Computed values

[r2SCAN+U] As2Ba2MnO8 [P2_1/c, #14]: bulk elastic modulus = 61 GPa
[evGW0 from r2SCAN] AgGaHg2Te4 [I-42m, #121]: minimum vertical QP gap in eigenvalue-only self-consistent GW with fixed W (evGW0) = 0.48 eV
[r2SCAN meta-GGA] Ba3Fe2O6 [I4/mmm], (001) surface: NH3 adsorption energy at a metal or metalloid cation site = -0.43 eV
[r2SCAN meta-GGA] Hf2InN [P6_3/mmc, #194], S interstitial (S_i): total magnetic moment of the cell with one extra S atom relative to the pristine cell = 0.00 μB
[r2SCAN meta-GGA] La3Ni2Si3 [Cmcm, #63], (010) facet, no spin: γ_surf = 0.6 J m⁻²
[GGA-PBEsol] Co2InY6 [Immm, #71]: ΔHf = -0.3 eV/atom
[r2SCAN+rVV10] Ni2O9V4 [Cc, #9]: D_calc = 5.35 g/cm³, formation energy with respect to competing phases = 21 meV atom⁻¹, energy of cohesion = 5.99 eV/atom
[r2SCAN meta-GGA] NdPPd [P6_3/mmc, #194], Si interstitial (Si_i) (remark: 4f moments left out): Eb of one added Si atom = -1.46 eV, change in cell volume induced by one extra silicon atom = 17.4 Å3, total magnetic moment of the cell with one extra Si atom relative to the pristine cell = 0.00 μB
[r2SCAN meta-GGA] S3Tl3Y [P2_1/m, #11], (001) facet: semilocal electron affinity χ = E_vac − EC = 3.07 eV, VBM depth below vacuum (semi-local functional) = 4.66 eV
[r2SCAN+rVV10] Bi2Pb2S5 [Pnma, #62]: ΔHf = -0.5 eV/atom
[r2SCAN meta-GGA] AlNZr2 MAX phase: resistivity scaling figure of merit ρ0 × λ = 16.1 10⁻¹⁶ Ω m², best-axis ρλ product = 15.8 10⁻¹⁶ Ω m², resistivity × electron MFP, worst axis = 16.6 10⁻¹⁶ Ω m², degree of current spin polarization (negative when minority-spin dominated) = 0.00 %
[r2SCANh] InAl15C8S8 [C2]: ΔHf = -0.7 eV/atom